Computed values

| crystal | symmetry | system | functional | net spin on all the Ga atoms [electrons] | net spin on all the N atoms [electrons] | net spin on all the Sn atoms [electrons] |
|---|---|---|---|---|---|---|
| wurtzite gallium nitride | P63mc | pair made of a substitutional Sn impurity at the Ga site and a missing Ga atom (SnGa–VGa), charge state 0, S = 1, approximately Cs symmetry | hybrid DFT (HSE06) | -0.02 | 2.02 | 0.00 |